DD-r2SCAN predicts that Hf on Mg's site in MgO (Fm-3m) (in its lowest form at each charge) (remark: not checked against measurements) has a relaxation volume (charge 0) of 9.7 Å³.

PBEsol ΔSCF on r2SCAN+rVV10 geometries gives a Ta atom (in C8H24N4Ta; bonded to 4 N, and to 2 Mo of the surface) of reacted Ta(NMe2)5 (split into C8H24N4Ta (on Mo) and C2H6N (on Mo)) on bare Mo(110) slab (areal coverage of 0.89 per square nanometer) (remark: its lab check passed, but had no case like this; its calibration, in a metal, may not carry over; other products may be lower; less sure for a transition metal in a compound) a core-level Ta 4f7/2 binding energy (from the Fermi level, calibrated to one measured line) of 23.43 eV.

DFT (PBEsol) gives perovskite-phase SrTiO<sub>3</sub> with Ba occupying 3 of the Sr sites in 4 formula units (lowest arrangement found, (001) film clamped to the lattice of SrRuO3, space group P4mm) (remark: not checked against measurements; for one orientation of the dopants) a lowest zone-center optical phonon (20-atom cell, no LO-TO splitting) of 92 cm-1 and a highest zone-center optical phonon (20-atom cell, no LO-TO splitting) of 796 cm-1.

ωB97M-V//ωB97X-D3(BJ) gives the gas-phase dissociation CF3CHFCF3⁻ (much stretched) → CF3CHF⁻ + CF3 (parent molecule: 1,1,1,2,3,3,3-heptafluoropropane) (remark: not checked against measurements) a dissociation energy at 0 K of 2.64 eV.

r2SCAN+rVV10 gives the reaction Si (adatom) + Ga (top layer) → Si (top layer) + Ga (adatom) (an adatom's exchange into the top layer) on bare GaAs(110) (1.35 nm² supercell) a zero-point correction to the activation barrier of -0.01 eV and a zero-point correction to the reaction energy of 0.01 eV.

DFT (r2SCAN) gives amorphous indium-zinc oxide with a cation ratio of In:Zn = 1:2 (remark: a learned potential made the glass) a share of linked metal-oxygen polyhedra that share a corner of 81 %, a share of linked metal-oxygen polyhedra that share an edge of 19 % and a share of linked metal-oxygen polyhedra that share a face of 0 %.

r2SCAN+rVV10 predicts that wurtzite Al0.67Sc0.33N with Ge on 6.25% of the cation sites and compensating vacancies on 2.08% of the cation sites (stress-free, one quasi-random Al28Sc16Ge3N48 cell) has a density of 3.537 g/cm³, an effective polar phonon frequency (perpendicular to c) of 599 cm-1 and an effective polar phonon frequency (along c) of 475 cm-1.

r2SCAN on HSE06 geometries predicts that an oxygen monovacancy (V<sub>O</sub>) in quartz (SiO<sub>2</sub>) (P3<sub>2</sub>21, #154) (charge +1, spin 1/2, about C1 symmetry, nucleus: O with 2 Si at 1.61 Å, 4.2 Å from the atom with the most spin, mean of 2 alike) (remark: this charge is never the stable one; in a test radical the isotropic part was over 25% off the all-electron value) has an isotropic ¹⁷O hyperfine coupling a of -4.02 MHz and an axial ¹⁷O hyperfine coupling b (A∥ = a + 2b) of -0.38 MHz.

HSE06-D3(BJ)//r2SCAN+rVV10 gives the etch step (*N)2(*NH)SiF + HF(g) → (*N)2SiF2 + *NH2 (HF breaking the Si-N back bond (to *NH)) on NH<sub>2</sub>/NH-terminated a-Si<sub>3</sub>N<sub>4</sub> (4.3 NH<sub>2</sub> nm⁻², 4.3 NH nm⁻²) (at the silicon atom that originally has one 1.61 Å Si-F bond and 1.70, 1.78 and 1.82 Å Si-N bonds, losing the 1.70 Å bond, 1.16 nm² per cell) (remark: one patch of a glass that a learned potential made; one site of one small amorphous model; the surface is metastable, as it has a lower form) a calculated gap of the thin slab with its surface states (before the step) of 4.58 eV, a highest occupied level of the slab (before the step, relative to vacuum) of -5.38 eV and a lowest unoccupied level of the slab (before the step, relative to vacuum) of -0.80 eV.

optB88-vdW//rev-vdW-DF2 gives NO-covered Ni/Si-terminated NiSi(111) (supercell area of 1.16 nm²) (remark: not checked against measurements) a mean adsorption energy per adsorbate (negative if bound) (0.9 per nm²) of -2.85 eV.

PBEsol on r2SCAN+rVV10 geometries gives a t-HfO<sub>2</sub> (100) slab in vacuum (P42/nmc, 8 cation layers) (orientation given for a 3.6 × 3.6 × 5.2 Å bulk cell, top and bottom each with 3 × (O exchanged for 2 F) per 37 Å²) (remark: not checked against measurements; it may have no barrier to the lower form; rough, as the bare film leaves this phase; only metastable) an energy change from the bare film (per O replaced by 2 F, taking up HF and giving off H2O, negative if favorable) of -1.500 eV.

r2SCAN with a full core hole gives an O atom (neighbours Ga at 1.86 Å (which has 4 O), Zn at 1.95 Å (4 O), In at 2.15 Å (5 O)) in amorphous mixed oxide of indium, gallium and zinc in the atomic proportions 1:3:6 (defect-free quenched configuration #1, spectral broadening 1 eV, measured ZnO peak used as the energy calibration standard) (remark: such values missed their lab check; a learned potential made the glass) an onset of the O K-edge absorption (where the cross-section reaches 0.25 Mb) of 531.62 eV, a centroid of the O K-edge absorption (over 528 to 548 eV) of 538.60 eV, a peak energy of the O K-edge absorption (1st of 3 peaks) of 533.6 eV, a peak energy of the O K-edge absorption (2nd of 3 peaks) of 537.2 eV and a peak energy of the O K-edge absorption (3rd of 3 peaks) of 543.8 eV.

r2SCAN+rVV10 predicts that the band of the C-H stretch of CH bonded to two C and Hf (5 modes per cell) at the reacting site after the step Si-H* + HfCp(NMe2)3 → Si-Hf(C5H5)(NMe2)2* + HNMe2 on hydrogen-terminated silicon (100)-(2×1) with one hydrogen atom at each end of every dimer (1.2 nm² surface cell) (remark: the product may have lower forms) has a harmonic wavenumber of the band's lowest mode of 3199 cm-1 and a harmonic wavenumber of the band's highest mode of 3230 cm-1.

DFT (r2SCAN) gives diffusion of the Al self-interstitial along the metastable form of the coincidence interface of Al3Sc(111) with N-terminated wurtzite AlN(000-1) (4:13 heterointerface supercell, azimuthal angle 13.9°, misfit strain of 3.2% and 3.2% accommodated in AlN) (remark: this method missed its lab check; an idealized interface; may depend on the cell's width; the clean interface may be only metastable) a migration barrier (along [10-1]) of 1.63 eV, a migration barrier (along [-12-1]) of 1.63 eV, a migration barrier in the easiest direction minus the bulk's of 1.55 eV and a migration barrier in the easiest direction minus the bulk's, plus the segregation energy of -1.39 eV.

transition-state theory on r2SCAN+rVV10 gives the reaction B-C + H2 → B-H + H-C of one molecule with one B-C bond in a-SiBCN (8 at.% H, Si<sub>28</sub>B<sub>24</sub>N<sub>54</sub>C<sub>8</sub>H<sub>10</sub> supercell) (at one 1.57 Å bond taken as typical, where the attacked boron bonds to 2 N and 1 C and the departing carbon to 2 B and 2 Si, making angles of 108°, 113° and 114° with the bond) (remark: not checked against measurements; the glass is a bond-switching model; other bonds change too; no tunnelling or back reaction) a log10 of the prefactor in s⁻¹ (including the zero-point term, 25 °C) of 12.7, a log10 of the prefactor in s⁻¹ (including the zero-point term, 400 °C) of 12.7 and a log10 of the prefactor in s⁻¹ (including the zero-point term, 900 °C) of 12.6.

RPBE on r2SCAN+rVV10 geometries predicts that a TiC(001)/P4mm-KNbO<sub>3</sub>(001)/TiC(001) capacitor under short-circuit boundary conditions (17 cation planes thick, ending in KO, rock-salt TiC strained to fit the film, abrupt single-domain model) (remark: the same calculation in r2SCAN+rVV10 missed its lab check; the electrode is strained by up to 8.1%; sensitive to the k-mesh; carriers spilled into the film in r2SCAN+rVV10, so barriers and fields reflect a pinned band edge, not the interface; includes any change in the interface's bonding) has a change in the electron barrier on polarization switching (pointing away from the electrode minus toward it) of 0.68 eV.